* Zn substituting for Al at the Σ5 (310)[001] symmetric tilt grain boundary in CsCl-type RuAl, substituting for Al 2.6 Å from the boundary plane, one solute atom per 0.84 nm²: r²SCAN (remark: not checked against measurements) solute segregation energy, referenced to a substitutional site in bulk RuAl (negative values favour segregation) -0.09 eV